First-principles data

Gd1 O8 Pr5 [No. 156]
functional: r2SCAN
shear modulus μ: 37 GPa
elastic modulus (E): 99 GPa

Ca2 Se4 Ti1 [No. 61]
functional: r2SCAN
cell volume per atom: 25.6 Å^3/atom